* Mn-Fe-Pd-Ni compound MnFePdNi5 [No. 123]: r2SCAN (remark: doubtful) magnetic moment per atom 1.32 μB per atom